hybrid DFT (HSE06) predicts that a Rh substitutional on Ga (Rh_Ga) in wurtzite GaN (charge 0, spin 1, about C3v symmetry, nucleus: N with 3 Ga at 1.96 Å and 1 Rh at 1.99 Å, 1.99 Å from the atom with the most spin) has a smallest-magnitude principal value of the ¹⁴N hyperfine tensor of 0.14 MHz, a ¹⁴N HFC principal value A_ii (second largest in magnitude) of 0.14 MHz, a largest-magnitude principal component of the nitrogen-14 hyperfine interaction of -4.07 MHz and a part of the ¹⁴N hyperfine constant a_iso due to core-electron spin polarization of 0.30 MHz.
hybrid DFT (HSE06) predicts that a C–Ge defect pair (C_N–Ge_Al) in wurtzite AlN (charge +1, spin 1/2, about Cs symmetry, nucleus: N with 4 Al at 1.89 to 1.91 Å, 3.02 Å from the atom with the most spin, mean of 2 alike) has a smallest-magnitude principal value of the ¹⁴N hyperfine tensor of 1.95 MHz, a ¹⁴N HFC principal value A_ii (second largest in magnitude) of 1.99 MHz, a largest-magnitude principal component of the nitrogen-14 hyperfine interaction of 10.6 MHz and a part of the ¹⁴N hyperfine constant a_iso due to core-electron spin polarization of -2.76 MHz.
hybrid DFT (HSE06) gives C on B's site next to a vacancy of N in h-BN (P63/mmc) (at the measured lattice, charge -1, spin 1/2, about C1 symmetry, nucleus: N with 3 B at 1.44 to 1.47 Å, 2.83 Å from the atom with the most spin) (remark: this charge is never the stable one) a smallest-magnitude principal value of the ¹⁴N hyperfine tensor of -0.61 MHz, a ¹⁴N HFC principal value A_ii (second largest in magnitude) of -1.01 MHz, a largest-magnitude principal component of the nitrogen-14 hyperfine interaction of 3.67 MHz and a part of the ¹⁴N hyperfine constant a_iso due to core-electron spin polarization of -1.51 MHz.